formula; case; functional; remark; result
M-phase (P21/c) Hf₀.₅Zr₀.₅O₂ (-111) film with 6 layers of metal ions and vacuum on both sides; Hf and Zr in alternate planes, 2×1 cell, bare, doped with 2 La for Hf and 1 O vacancy per 88 Å² cell, dopants in the second cation layer; LDA on r²SCAN+rVV10 geometries; not checked against measurements; "solution energy (taking up hexagonal La2O3 and giving off monoclinic HfO2) 0.719 eV per La; change on doping in the vacuum-level step (face near the dopants minus far face) -0.15 eV"
vacuum-separated HfO₂ (001) slab containing 6 cation planes and constructed from the antipolar orthorhombic structure (space group Pbca); (hkl) on the 10.0 × 5.2 × 5.0 Å cell, no adsorbates, 1 La replacing Hf plus 1 H interstitial per 52 Å² in-plane cell, dopants in the first subsurface cation plane; one-shot HSE06 on r²SCAN+rVV10 orbitals and geometries; "not checked against measurements; includes a move of the H to the surface"; solution energy (taking up hexagonal La2O3 and H2O and giving off monoclinic HfO2) -0.544 eV per La
freestanding ZrO₂ membrane with (111) faces and 6 cation layers, derived from the polar oIII polymorph (Pca2_1); polar along c, 1×2 in-plane supercell, 2 ion pairs adsorbed (OH⁻ on the positive side, H⁺ on the negative side), 2 substitutional lanthanum on zirconium sites and 1 oxygen vacancy per 92 Å² supercell, dopants in the cation plane nearest the negative polar surface; PBEsol on r²SCAN+rVV10 geometries; "not checked against measurements; includes a lasting rearrangement of the host"; solution energy (taking up hexagonal La2O3 and giving off monoclinic ZrO2) -0.991 eV per La